The reaction MoCl5 → MoCl4* + Cl* at a full inhibitor layer of N,N-dimethylaniline (bound by PhNMe2 → C8H10N* + ½ H2; 2.0 per nm²), less one molecule per cell, on bare W(110) (1.48 nm² cell, gas at 10 Pa) was studied in transition-state theory on rev-vdW-DF2//r2SCAN+rVV10 (remark: not checked against measurements; with estimated vibrations), where its log10 of the rate constant from the adsorbed state in s⁻¹ at 400 °C equals 11.6.
Cleavage fracture on a (111) plane decorated with Nb_Al substitutional defects in Al (Fm$\bar{3}$m, no. 225) (Nb coverage 3.63 atoms nm⁻² or 1 per 4 primitive 1×1 cells of the plane, no net cell charge, cut through a 2.30 Å interlayer gap, Nb embedded in the bulk before separation) was studied in r2SCAN, where its partial charge on niobium from Bader analysis equals -0.19 e, its shortest Nb-Al interatomic distance equals 2.82 Å and its elongation along the sheet normal equals 0.03 Å.
Within HSE06 (relaxed in HSE06), an interstitial N2 molecule in amorphous In-Ga-Zn oxide (In:Ga:Zn = 2:1:2) (at a site beside a void where it rests at charge 0 as an N2 molecule, with N bonded to no metal, and N bonded to no metal, Fermi level at the conduction band minimum, against N2 gas) (remark: a learned potential made the glass; not checked against measurements; without dispersion; one site in one model) is found to have a formation energy in charge state 0 of 1.21 eV.
a Ga dangling bond (backed by three N) with added Cl near the interface of SiO2 on the polar faces of GaN (0.7 Å from the SiO$_{2}$/Ga-face GaN(0001) interface (interface 1), on the GaN side) was studied in HISS (remark: one site in one model; the site was built around H, so may be tight; a lower structure may be missing; the passivant doesn't stay bonded at the defect; the defect moves or rebonds away from this site; not checked against measurements), where its chlorine binding energy referenced to the free atom (Fermi energy at the GaN valence-band maximum, positive if favourable) equals 1.29 eV.
Within r2SCAN+rVV10, the reaction Si-O + HCl → Si-Cl + H-O of one molecule with one Si-O bond in amorphous Si2N2O (at one 1.63 Å bond picked for a low transition state and for a low product, with the attacked Si bonded to 3 O and 1 N, and the leaving O to 2 Si at an angle of 120° to the bond) (remark: a learned potential made the glass; the attacked bond doesn't fully break) is found to have a zero-point energy (ZPE) contribution to the transition state energy, referenced to the isolated molecule and the empty glass of 0.04 eV and a zero-point vibrational energy correction to the reaction energy (isolated molecule and bare glass as reactants) of 0.16 eV.
Randomly placed W atoms on Si sites in WSi2 (I4/mmm) (12.2 per 100 lattice sites, or 18% of the Si sites) was studied in r2SCAN on PBEsol geometries (remark: a cell changed shape, which a film might not allow), where its DOS at E$_{F}$ equals 0.30 states/(eV atom).
Within rev-vdW-DF2//r2SCAN+rVV10, the reaction RuCp2 → C10H9Ru* + H* (by C-H scission, on the surface's metal atoms; RuCp2 = bis(cyclopentadienyl)ruthenium) at a full inhibitor layer of bis(dimethylamino)dimethylsilane (bound by SiMe2(NMe2)2 → SiC4H12N* + C2H6N*; 1.1 per nm²), less one molecule per cell, on pristine TiN(100) (lateral cell area: 1.78 nm²) (remark: not checked against measurements; other bonds change too) is found to have a reaction energy to the adsorbed products, relative to the separated reactants of 0.08 eV.
Within PBEsol, O at the coincidence-site interface joining Mo(110) to TiN(001) (1 solute per 0.84 nm², 12:10 surface unit cell match, twist angle 26.2°, TiN strain -1.9% and -4.1%) (remark: the same calculation in r2SCAN missed its lab check; an idealized interface, with no sites tried inside the TiN; the fracture surfaces are metastable) is found to have a Rice-Wang strengthening energy per solute atom (positive = strengthening, negative = embrittling), solute remaining on the TiN surface of -0.09 eV.
gaseous HfCp(OH) (name: (cyclopentadienyl)(hydroxo)hafnium) was studied in ωB97M-V//ωB97X-D3(BJ) (remark: spin-contaminated), where its Hf 6s character of the vertically ionized orbital equals 53 %, its Hf 5d character of the vertically ionized orbital equals 42 % and its hole-orbital RMS radius (vertical ionisation) equals 1.8 Å.
Within r2SCAN+rVV10, tetragonal (P42/nmc) ZrO2 with N on 3.12% of the anion sites and compensating vacancies on 1.56% of the O sites (clamped to the polar phase's (111) plane at +2% biaxial strain, in its own lowest orientation, Zr32O61N2 cell) (remark: not checked against measurements; the tetragonal cell is distorted, and is tetragonal only on average) is found to have a pseudocubic short-axis length of 5.122 Å, a median of the three pseudocubic lattice parameters of 5.134 Å and a pseudocubic long-axis length of 5.232 Å.
A top Si atom (originally bonded to 4 O) carrying 1 CH3COO (the surface has 1 H on its O atoms) on a-SiO$_{2}$ carrying 1.4 free OH nm⁻² (lateral cell area of 1.45 nm²) was studied in r2SCAN+rVV10 (remark: one patch of a glass that a learned potential made; the site is in a strained three-membered ring; the surface is metastable, as it has a lower form), where its Si Bader charge equals 3.34 e, its total Bader charge on the ligands equals -0.83 e, its outward shift of the Si atom equals -0.25 Å, its minimum Si-surface bond length equals 1.60 Å and its no. of Si-surface bonds left equals 2.
an isolated neutral Mo–Sn atom pair (lowest electronic state found, unrestricted calculation) was studied in scalar-relativistic ωB97M-V (remark: unlike r2SCAN's), where its number of unpaired electrons (n$_{α}$ − n$_{β}$) at r = 0.4 Å equals 2, its number of unpaired electrons (n$_{α}$ − n$_{β}$) at r = 0.45 Å equals 2, its number of unpaired electrons (n$_{α}$ − n$_{β}$) at r = 1.4 Å equals 0.00 and its number of unpaired electrons (n$_{α}$ − n$_{β}$) at r = 1.5 Å equals 2.
perovskite (BaTiO$_{3}$)_8 containing 3 substitutional Sn at Ti positions (Cm structure, one quasi-random supercell, no external stress, pseudo-cubic axes a, b, c from shortest to longest) was studied in LDA (remark: not checked against measurements; the cell is polar, so this may be a frozen ferroelectric's response; includes local shifts around the defects), where its ionic dipole moment per unit volume from formal charges equals 11.8 μC/cm².
Within HSE06, Hf-site Ta in HfZrO$_{4}$ (P2$_{1}$, no. 4) (alloy with ordered site occupancies) (remark: spin-orbit coupling matters here, and is left out; less sure for a partly filled d or f shell; a charge may not be stable; the host's gap may be too narrow; this method missed its lab check) is found to have a (0/−) level relative to the valence band maximum of 5.08 eV, a (0/−) level's depth below the conduction band minimum of 0.67 eV, a (−/2−) level relative to the valence band maximum of 5.08 eV, a (−/2−) level's depth below the conduction band minimum of 0.67 eV, a (2−/3−) level relative to the valence band maximum of 5.24 eV and a (2−/3−) level's depth below the conduction band minimum of 0.50 eV.
the reaction CH2NH2* → CHNH2* + H* on Al/Co-terminated CoAl(110) was studied in harmonic transition-state theory on optB88-vdW//rev-vdW-DF2 (remark: the same calculation in rev-vdW-DF2 missed its lab check on barriers), where its decadic logarithm of the forward rate coefficient in s⁻¹ at 200 °C equals 11.5, its decadic logarithm of the forward rate coefficient in s⁻¹ at 300 °C equals 11.8, its decadic logarithm of the forward rate coefficient in s⁻¹ at 400 °C equals 12.1 and its common logarithm of the rate constant of the back reaction in s⁻¹ per site, at 300 °C and unit coverages equals 8.6.
the aqueous cleavage of the Si-O bond of SiH2(SiH3)-OH (a cluster model of silicon) by F⁻ (3 further explicit waters, etchant at 1 mol/L, associative path) was studied in r2SCAN-D4/SMD//B3LYP-D4 (remark: this method missed its lab check; no saddle was found, so a constrained structure stands in for it), where its ΔG$_{TS1}$ relative to the sum of the isolated reactants (Si–F bond making, T = 25 °C) equals 43.0 kJ/mol and its ΔG(TS2, Si–O cleavage + H transfer) vs. separated reactants at 25 °C equals 77.1 kJ/mol.
the reaction CH3OH* → CH3O* + H* on Ru(0001) precovered with 1.9 (EtCp) per nm² (1.59 nm² cell) was studied in optB88-vdW//rev-vdW-DF2 (remark: the same calculation in rev-vdW-DF2 missed its lab check on clean surfaces' barriers; it binds differently on the clean surface; the clean surface's cell may differ in width), where its E$_{TS}$(covered) − E$_{TS}$(clean), both relative to the gas phase equals 0.02 eV.
TaRuSi (Ima2, no. 46) (at the r2SCAN equilibrium geometry, lattice constants ordered c < a < b) was studied in r2SCAN + spin-orbit coupling + Boltzmann transport with a constant relaxation time (remark: the same calculation in r2SCAN missed its lab check on Hall coefficients for a constant mean free path; so anisotropic that a polycrystal's value can lie far from the mean), where its ordinary Hall coefficient R$_{0}$ at 295 K in a weak field parallel to a (negative for electron-like carriers) equals -4.73 ×10⁻¹⁰ m³/C, its normal Hall coefficient at 295 K (low field along b, negative for n-type conduction) equals -5.40 ×10⁻¹⁰ m³/C, its R$_{H}$ (ordinary, B → 0, B ∥ c, T = 295 K, negative if electron-like) equals -0.310 ×10⁻¹⁰ m³/C and its orientationally averaged weak-field ordinary Hall coefficient at 295 K equals -3.48 ×10⁻¹⁰ m³/C.
Within ωB97X-D3(BJ), gaseous GeF4(OMe2) (name: (dimethyl ether)tetrafluorogermanium) is found to have an energy of zero-point vibrations of 2.537 eV.
Within CCSD(T)//PBE0-D3(BJ), the gas-phase reaction MgMe2 + H2O → MgMe(OH) + CH4 (remark: not checked against measurements; the reactants first form a complex; the barrier from the reactants' complex may be much higher) is found to have a ΔH‡ (298 K), one step, relative to separated reactants of -31.7 kJ/mol.
Al-site P in alpha-Al$_{2}$O$_{3}$ (R$\bar{3}$c, no. 167) (charge -4, atom: Al with 3 O at 1.79 to 1.80 Å and 1 P at 2.23 Å, 2.2 Å from the defect) was studied in HSE06 ΔSCF on r2SCAN geometries (remark: such values missed their lab check, which had only other elements), where its Al 2p core-electron binding energy shift (ΔCEBE) relative to the pristine lattice equals -2.35 eV.
the reaction step Ta(NH)Br(ad) → Ta(HBr)N(ad) over ε-TaN(10$\bar{1}$1) with nitrogen termination was studied in harmonic transition-state theory on RPBE//rev-vdW-DF2, where its decadic logarithm of the forward rate coefficient in s⁻¹ at 200 °C equals -17.6, its decadic logarithm of the forward rate coefficient in s⁻¹ at 300 °C equals -12.2, its decadic logarithm of the forward rate coefficient in s⁻¹ at 400 °C equals -8.4 and its log₁₀ of the backward rate constant k$_{b}$ (s⁻¹) at 300 °C equals 8.2.
Within r2SCAN ΔSCF on r2SCAN+rVV10 geometries, a surface O atom (bonded to 5 La; 3.2 Å below the surface's top heavy atom; one of 4 alike) of hydroxylated hexagonal La2O3(0001), with 10.0 OH per nm² (remark: its lab check passed, but had no case like this; one of several forms of this termination; the surface is metastable, as it has a lower form; a little less sure, as it converged slowly) is found to have an O 1s core ionization energy (vacuum-level reference, calibrated using one measured peak) of 531.90 eV.
Within HSE06, substitutional Nb on the W site next to S vacancy in freestanding 2H-WS$_{2}$ monolayer (remark: a lower bound, as the guest's own compounds aren't counted; not checked against measurements) is found to have a formation energy of the neutral defect under W-rich conditions, with μ_Nb referenced to bcc Nb of 1.01 eV and a formation energy of the neutral defect under S-rich conditions, with μ_Nb referenced to bcc Nb of -0.36 eV.
the aqueous cleavage of the Si-Si bond of Si(SiH3)2(OH)-SiH3 (a cluster model of silicon) by OH⁻ with N(CH3)4⁺ (3 further explicit waters, etchant at 1 mol/L, its parts already together, associative path) was studied in ωB97M-V/SMD//B3LYP-D4 (remark: this method missed its lab check), where its Gibbs free energy barrier at 25 °C (largest rise from the reactants or any preceding minimum) equals 50.5 kJ/mol and its decadic logarithm of the Eyring–Polanyi rate per bond in s⁻¹ at 25 °C with the pre-formed etchant complex at 1 mol dm⁻³ equals 3.9.
Within PBE0-D3(BJ)//ωB97X-D3(BJ), the gas-phase dissociative ionization e⁻ + BMe2(PH3) → BMe2 + PH3⁺ + 2 e⁻ (remark: not checked against measurements) is found to have a minimum energy thermochemically required for the reaction at 0 K of 10.79 eV.
gaseous MoO2Cl(OMe) (name: chloro(methoxo)dioxomolybdenum) was studied in ωB97M-V//ωB97X-D3(BJ) (remark: not checked against measurements), where its vertical ionisation energy (VIE) equals 11.46 eV, its adiabatic ionization energy equals 10.75 eV, its vertical electron affinity EA_v equals 1.11 eV, its EA_adiab equals 2.07 eV and its vertical detachment energy of the anion equals 2.85 eV.
Within r2SCAN, an In atom (bonded to 6 O; 3.56 Å from the defect) at an O vacancy holding one H (charge +1; as H on metal; the missing O was bonded to 1 In, 1 Ga and 1 Zn; nearest metals Zn at 1.9 Å, In at 2.1 Å, Ga at 2.7 Å, Zn at 3.4 Å and Zn at 3.4 Å) in amorphous InGaZnO$_{4}$ with a low mass density of 5.53 g cm⁻³ (remark: not checked against measurements; a learned potential made the glass; includes a lasting rearrangement of the glass; without the cell's charged background, about 0.2 eV higher per unit of positive charge; with the core hole its sign may differ) is found to have an initial-state ΔBE(In 1s) vs. the In mean in the defect-free film of -0.25 eV and an initial-state In 1s core-level binding energy shift relative to the same atom in the defect-free structure of -0.02 eV.
Within ωB97M-V//PBE0-D3(BJ), the gas-phase reaction Ru(C6H6)(tmm) → Ru(C6H6) + tmm (tmm: trimethylenemethane) (remark: not checked against measurements; unsure, as CCSD(T) disagrees; a species has a lower, rearranged form) is found to have a ΔH$_{rxn}$ at 298 K of 472.1 kJ/mol.
Within r2SCAN+rVV10, wurtzite AlN with In on 16.7% of the cation sites ((0001) film at -1% biaxial strain, one quasi-random Al40In8N48 cell, single domain) is found to have a piezoelectric tensor component e33 at fixed internal coordinates of -0.57 C/m², an internal-strain term of e33 of 1.77 C/m² and a C33 (clamped-ion) of 469 GPa.
Within ωB97M-V//ωB97X-D3(BJ), gaseous Ru(MeCp)(NH2) (name: amido(methylcyclopentadienyl)ruthenium) is found to have a Ru 4d character of the vertically ionized orbital of 78 %, a C 2p character of the vertically ionized orbital of 12 %, a N 2p character of the vertically ionized orbital of 9 % and a hole-orbital RMS radius (vertical ionisation) of 1.4 Å.
P on N's site in wurtzite AlN (P63mc) (charge +1, spin 1/2, about C3v symmetry) was studied in PBEsol on HSE06 geometries, where its total net spin on aluminum atoms equals 0.13 electrons, its total net spin on nitrogen atoms equals 0.43 electrons and its total net spin on phosphorus atoms equals 0.43 electrons.